Simulation summary

formula	symmetry	functional	remark	result
BaSrTe2O8	P-3m1, No. 164	LMBJ	doubtful	orientationally averaged effective hole mass (harmonic average) 5.744 m_e
BaAu2SiS3Se	P1, No. 1	MACE-MPA-0 (machine-learned potential)	-	formation energy from the elements -0.8 eV/atom